Calculated properties

| Formula | Symmetry | Method | Theoretical Eg (direct) [eV] | Hole effective mass mh* harmonically averaged over directions [m_0] |
|---|---|---|---|---|
| Rb2Cu2STe | #38 | HSE06 | 2.586 | 1.076 |